Calculated properties

* HfZrTi2O8 [Pm]: PBE electron effective mass 1.42 electron masses
* hexagonal Ag$_{2}$InSn [P$\bar{6}$m2, No. 187], +1.5% [0001] uniaxial strain, lateral dimensions fixed: PBE density of states within about 0.2 eV of the Fermi level 0.400 states/eV per atom, energy relative to the unstrained cell 1.618 meV/atom, uniaxial stress, positive in tension 1.617 GPa